Simulation summary

The (111) face of InCr2Se4 (Fd-3m) (outermost layer Cr, subsurface In) was studied in r2SCAN, where its work function φ equals 3.86 eV.
The (110) surface of fluorite-type PtSn2 (Fm-3m) (ending in PtSn2 over PtSn2) was studied in r2SCAN, where its work function φ equals 4.52 eV.
The (101) face of RhAsO4 (I41md) (outermost layer half a plane of As, subsurface O) was studied in r2SCAN, where its work function φ equals 6.26 eV.
Within r2SCAN, the (100) face of BaSrAuO3 (C2/m) (outermost layer 2 O, subsurface BaSr) is found to have a work function φ of 1.55 eV.
The (110) face of Pt3Ge (C2/m) (outermost layer Pt2Ge, subsurface Pt) was studied in r2SCAN, where its work function φ equals 5.38 eV.
The (001) face of Ca2Rh5B4 (Fmmm) (outermost layer Ca, subsurface 2 B) was studied in r2SCAN, where its work function φ equals 1.89 eV.
In experiments on Cr2N (P-31m), the work function is 3.45 eV (film, 298 K, ion-plasma coating on steel, glow-discharge cleaned, contact potential difference). Within r2SCAN, the (11-21) face of chromium heminitride (Cr2N) (P-31m) (outermost layer 3 Cr, subsurface 2 N) is found to have a work function φ of 4.48 eV.
The (111) face of SrCaZnIn (F-43m) (outermost layer Sr, subsurface In) was studied in r2SCAN, where its work function φ equals 2.30 eV.